Simulation summary

At the HSE06 ΔSCF on r2SCAN geometries level, Bi_Ti in anatase (TiO2) (charge +1, atom: Ti with 6 O at 1.92 to 2.00 Å, 4.9 Å from the defect) (remark: such values missed their lab check, which had only other elements) shows a ΔE_B(Ti 2p) relative to the perfect crystal of 0.09 eV.

At the PBEsol ΔSCF on r2SCAN geometries level, a Ti atom (bonded to 1 O at 1.92 Å, 4 N at 1.94 to 2.13 Å and 1 F at 2.33 Å; bonded to the added F; in the electrode's outer plane) at F on N's site (in the electrode's outer plane) in a stack of m-phase HfO2(010) film between TiN(001) contacts with 3.7 added oxygen atoms per square nanometer (remark: atoms' shifts narrowly missed their lab check; one small model of the interface) shows a Ti 2p chemical shift relative to the same atom in the absence of the defect of -0.18 eV, a Ti 2p core-level shift in the initial-state approximation, with respect to the same atom in the absence of the defect of -0.21 eV and a screening part of the defect-induced Ti 2p core-level shift (same atom, with vs. without the defect) of 0.03 eV.